Calculated properties

Q: What does r2SCAN meta-GGA give for Y₄Rh₄Ge₃ (C2/c)?
A: The ρλ along the worst axis is 49.8 ×10⁻¹⁶ Ω m².

Q: What does r2SCAN meta-GGA give for CrMn₂FeN (P4/mmm)?
A: The volume-normalised absorption cross-section of a small spherical particle in water over 400–700 nm is 15 μm²/μm³ and the volume-normalised absorption cross-section of a small spherical particle in water over 700–1350 nm is 6.7 μm²/μm³.

Task: estimate the r2SCAN+rVV10 result for ZnGa₂TeSe₃ (P1).
Answer: energy separation between the two highest valence bands 0.15 eV

Task: estimate the r2SCAN meta-GGA result for Sc₄RhPd₂Zn (R3̄m).
Answer: hyperbolic bandwidth 0.00 eV and absorptive part ε2 of the interband dielectric function averaged from 800 to 2500 nm 28